Simulation summary

formula & space group & functional & remark & result \\
\hline
SnNb5Se8 & C2/m & DFT-r2SCAN & - & band centre from the Fermi level (filled shells, Se 4p) -4.07 eV \\
TiP2H8Br6 & P-3m1 & r²SCAN+rVV10 & - & formation energy -0.55 eV per atom \\
KAg2Sb2 & C2/m & r²SCAN+rVV10 & - & volume 26.3 Å³ per atom \\
C16H18 & P21/c & r²SCAN+rVV10 shifted to the HSE06 gap & - & refractive index at 589 nm (along b) 1.70; refractive index at 589 nm (at 33° from a) 1.74; refractive index at 589 nm (at 31° from c) 1.92 \\
LiMg6ScO8 & P4/mmm & DFT-r2SCAN & - & electron effective mass 0.94 electron masses \\
CrRh6Ga & P4/mmm & DFT-r2SCAN & - & quadrupole coupling size (Ga) 2.35 MHz; highest NQR line (Ga) 1.17 MHz \\
ZrTa2Ga4 & I4/mmm & DFT-r2SCAN & - & resistivity times mean free path along worst axis 43.9 ×10⁻¹⁶ Ω m² \\
Cs2KPmCl6 & P21/c & DFT-HSE06 & 4f levels left out & calculated least direct gap 6.65 eV \\